First-principles data

Crystal; Symmetry; Case; Functional; Result
CuPt-type In0.5Al0.5P; -; 3 GPa; LDA; V/N 22 Å³ per atom
Al3As2Sb; I-4m2; +2.25% (110) biaxial strain; DD-PBE0; calculated bandgap energy 1.4 eV